Simulation summary

crystal & system & functional & remark & result \\
\hline
low-density amorphous structure of InGaZnO$_4$ at 4.75 grams per cubic centimetre & In atom (bonded to 4 O at 2.01 to 2.10 Å), quenched structure 2, no defects & DFT (r2SCAN) & such values missed their lab check, which had only other elements; a learned potential made the glass & C_Q (e²qQ/h) of ¹¹⁵In -115 MHz; electric-field-gradient (EFG) asymmetry η 0.31 \\
amorphous In-Ga-Zn-O (In:Ga:Zn = 10:1:1) & In atom (bonded to 5 O at 2.08 to 2.23 Å) (the higher in coupling of 2 such), quenched structure 4, no defects & r2SCAN with semicore states & such values missed their lab check, which had only other elements; a learned potential made the glass & C_Q (e²qQ/h) of ¹¹⁵In 310 MHz \\
amorphous In-Ga-Zn-O (In:Ga:Zn = 4:2:3) & In atom (bonded to 5 O; 3.83 Å from the defect) at an O vacancy holding one H (charge +1; as H on metal; the missing O was bonded to 1 In, 1 Ga and 1 Zn; nearest metals Ga at 1.8 Å, In at 2.1 Å, Zn at 2.4 Å, In at 3.2 Å and Zn at 3.3 Å) & LAK on r2SCAN geometries & such values missed their lab check, which had only other elements; a learned potential made the glass & C_Q (e²qQ/h) of ¹¹⁵In 210 MHz \\
amorphous InGaO_x (In/Ga = 3/1) & In atom (bonded to 5 O at 2.08 to 2.24 Å), quenched structure 3, no defects & LAK on r2SCAN geometries & such values missed their lab check, which had only other elements; a learned potential made the glass & C_Q (e²qQ/h) of ¹¹⁵In -193 MHz \\
amorphous In-Zn oxide (In:Zn = 2:1) & In atom (bonded to 5 O; 2.73 Å from the defect) at interstitial H (charge +1; as a hydroxyl; nearest metals Zn at 2.4 Å, In at 2.7 Å, In at 2.7 Å, Zn at 2.8 Å and In at 2.9 Å) & HSE06 on r2SCAN geometries & such values missed their lab check, which had only other elements; a learned potential made the glass; includes a lasting rearrangement of the glass; the sign means little, as η is near 1 & C_Q (e²qQ/h) of ¹¹⁵In -142 MHz \\
amorphous In-Ga-Zn-O (In:Ga:Zn = 3:1:1) & In atom (bonded to 5 O; 3.54 Å from the defect) at an O vacancy (charge +2; the missing O was bonded to 2 In and 2 Zn; nearest metals In at 2.2 Å, In at 2.3 Å, Zn at 2.4 Å, Zn at 2.8 Å and Zn at 3.0 Å) & DFT (r2SCAN) & such values missed their lab check, which had only other elements; a learned potential made the glass & C_Q (e²qQ/h) of ¹¹⁵In -120 MHz; electric-field-gradient (EFG) asymmetry η 0.70 \\
amorphous InZnO_x (In/Zn = 5/1) & In atom (bonded to 5 O at 2.07 to 2.28 Å), quenched structure 2, no defects & r2SCAN with semicore states & such values missed their lab check, which had only other elements; a learned potential made the glass & C_Q (e²qQ/h) of ¹¹⁵In 107 MHz \\
amorphous InGaO_x (In/Ga = 1/1) & In atom (bonded to 6 O at 2.10 to 2.55 Å), quenched structure 4, no defects & DFT (r2SCAN) & such values missed their lab check, which had only other elements; a learned potential made the glass; the sign means little, as η is near 1 & C_Q (e²qQ/h) of ¹¹⁵In -141 MHz; electric-field-gradient (EFG) asymmetry η 0.99 \\
amorphous In-Ga-Zn-O (In:Ga:Zn = 2:1:1) & In atom (bonded to 6 O; 3.92 Å from the defect) at an O vacancy holding one H (charge +1; as H on metal; the missing O was bonded to 2 In and 2 Zn; nearest metals Zn at 2.0 Å, In at 2.2 Å, In at 2.2 Å, Zn at 2.5 Å and Zn at 3.5 Å) & LAK on r2SCAN geometries & such values missed their lab check, which had only other elements; a learned potential made the glass & C_Q (e²qQ/h) of ¹¹⁵In -240 MHz \\
amorphous In-Ga-Zn-O (In:Ga:Zn = 4:1:1) & In atom (bonded to 6 O at 2.13 to 2.47 Å), quenched structure 1, no defects & r2SCAN with semicore states & such values missed their lab check, which had only other elements; a learned potential made the glass; the sign means little, as η is near 1 & C_Q (e²qQ/h) of ¹¹⁵In 191 MHz \\
amorphous In-Ga-Zn oxide (In:Ga:Zn = 1:2:1) & In atom (bonded to 5 O; 3.78 Å from the defect) at an O vacancy holding one H (charge -1; as H on metal; the missing O was bonded to 1 In and 2 Ga; nearest metals In at 1.6 Å, Ga at 1.7 Å, Ga at 2.0 Å, Zn at 3.4 Å and In at 3.8 Å) & LAK on r2SCAN geometries & such values missed their lab check, which had only other elements; a learned potential made the glass; metals trap two of the electrons, and in HSE06 such forms are almost never as stable as charge +1 & C_Q (e²qQ/h) of ¹¹⁵In -245 MHz \\
amorphous InGaO_x (In/Ga = 1/2) & In atom (bonded to 6 O; 2.70 Å from the defect) at an O vacancy holding two H (charge +2; as one H on metal and a hydroxyl; the missing O was bonded to 1 In and 2 Ga; nearest metals Ga at 1.8 Å, In at 2.1 Å, Ga at 2.2 Å, In at 3.3 Å and Ga at 3.6 Å) & HSE06 on r2SCAN geometries & such values missed their lab check, which had only other elements; a learned potential made the glass; the structure isn't a minimum in HSE06 & C_Q (e²qQ/h) of ¹¹⁵In -167 MHz \\
amorphous In-Ga-Zn-O (In:Ga:Zn = 2:2:1) & In atom (bonded to 5 O; 3.52 Å from the defect) at interstitial H (charge +1; as a hydroxyl; nearest metals Ga at 2.4 Å, Zn at 2.5 Å, Ga at 2.5 Å, Ga at 2.8 Å and In at 2.9 Å) & DFT (r2SCAN) & such values missed their lab check, which had only other elements; a learned potential made the glass; includes a lasting rearrangement of the glass & C_Q (e²qQ/h) of ¹¹⁵In 311 MHz; electric-field-gradient (EFG) asymmetry η 0.20 \\
amorphous In-Ga-Zn-O (In:Ga:Zn = 3:1:2) & In atom (bonded to 5 O at 2.09 to 2.26 Å), quenched structure 6, no defects & LAK on r2SCAN geometries & such values missed their lab check, which had only other elements; a learned potential made the glass & C_Q (e²qQ/h) of ¹¹⁵In -229 MHz \\
amorphous In-Ga-Zn-O (In:Ga:Zn = 5:1:6) & In atom (bonded to 4 O and 1 H; to 4 O without the defect; 1.98 Å from the defect) at interstitial H (charge -1; as H on metal; nearest metals Zn at 1.9 Å, In at 2.0 Å, In at 2.2 Å, Zn at 3.2 Å and Ga at 3.3 Å) & DFT (r2SCAN) & such values missed their lab check, which had only other elements; a learned potential made the glass; usually not the lowest form at this charge & C_Q (e²qQ/h) of ¹¹⁵In 149 MHz; electric-field-gradient (EFG) asymmetry η 0.45 \\
In$_2$O$_3$ in the amorphous state & In atom (bonded to 6 O; to 5 O without the defect; 3.10 Å from the defect) at an O vacancy (charge 0; the missing O was bonded to 4 In; nearest metals In at 1.8 Å, In at 2.2 Å, In at 2.9 Å, In at 3.0 Å and In at 3.1 Å) & HSE06 on r2SCAN geometries & such values missed their lab check, which had only other elements; a learned potential made the glass; it may ionize in a larger cell; includes a lasting rearrangement of the glass & C_Q (e²qQ/h) of ¹¹⁵In 204 MHz \\
amorphous InZnO_x (In/Zn = 1/3) & In atom (bonded to 5 O; 3.99 Å from the defect) at an O vacancy holding one H (charge -1; as H on metal; the missing O was bonded to 1 In and 3 Zn; nearest metals Zn at 2.0 Å, Zn at 2.1 Å, Zn at 2.4 Å, In at 2.5 Å and Zn at 3.1 Å) & LAK on r2SCAN geometries & such values missed their lab check, which had only other elements; a learned potential made the glass; it may ionize in a larger cell; metals trap two of the electrons, and in HSE06 such forms are almost never as stable as charge +1; includes a lasting rearrangement of the glass & C_Q (e²qQ/h) of ¹¹⁵In -149 MHz \\
amorphous In-Ga-Zn-O (In:Ga:Zn = 2:1:2) & In atom (bonded to 6 O at 2.09 to 2.61 Å), quenched structure 3, no defects & LAK on r2SCAN geometries & such values missed their lab check, which had only other elements; a learned potential made the glass & C_Q (e²qQ/h) of ¹¹⁵In -244 MHz \\
amorphous In-Ga-Zn-O (In:Ga:Zn = 2:1:3) & In atom (bonded to 5 O; 2.66 Å from the defect) at interstitial H (charge -1; as a hydroxyl; nearest metals Zn at 2.5 Å, Zn at 2.5 Å, Zn at 2.6 Å, In at 2.7 Å and In at 2.7 Å) & DFT (r2SCAN) & such values missed their lab check, which had only other elements; a learned potential made the glass; metals trap two of the electrons, and in HSE06 such forms are almost never as stable as charge +1; includes a lasting rearrangement of the glass & C_Q (e²qQ/h) of ¹¹⁵In -312 MHz; electric-field-gradient (EFG) asymmetry η 0.37 \\
amorphous InZnO_x (In/Zn = 1/2) & In atom (bonded to 6 O; 3.31 Å from the defect) at an O vacancy (charge +2; the missing O was bonded to 4 In; nearest metals In at 2.4 Å, In at 2.4 Å, In at 2.5 Å, In at 2.7 Å and Zn at 3.0 Å) & LAK on r2SCAN geometries & such values missed their lab check, which had only other elements; a learned potential made the glass; the structure isn't a minimum in HSE06 & C_Q (e²qQ/h) of ¹¹⁵In 158 MHz \\
amorphous In-Ga-Zn oxide (In:Ga:Zn = 1:1:2) & In atom (bonded to 5 O at 2.08 to 2.13 Å), defect-free, quenched sample 2 & LAK on r2SCAN geometries & such values missed their lab check, which had only other elements; a learned potential made the glass & C_Q (e²qQ/h) of ¹¹⁵In 287 MHz \\